Computed values

| crystal | space group | case | theory | remark | ²⁷Al principal hyperfine constant A_ii (smallest in magnitude) [MHz] | intermediate-magnitude principal component of A(²⁷Al) [MHz] | largest-magnitude principal value of the ²⁷Al hyperfine tensor [MHz] |
|---|---|---|---|---|---|---|---|
| wurtzite AlN | P63mc | Ca on Al's site next to Li on Al's site, charge -2, spin 1/2, about Cs symmetry, nucleus: Al with 4 N at 1.88 to 1.91 Å, 3.21 Å from the atom with the most spin | HSE | the isotropic part lacks core polarization | 0.36 | 0.42 | 2.28 |
| alpha-Al2O3 | R-3c | Ga_Al–Cl_O pair, charge 0, spin 1/2, about C1 symmetry, nucleus: Al with 5 O at 1.78 to 2.00 Å and 1 Cl at 2.13 Å, 4.18 Å from the atom with the most spin | HSE | this charge is never the stable one; the isotropic part lacks core polarization | 11.0 | 11.2 | 13.1 |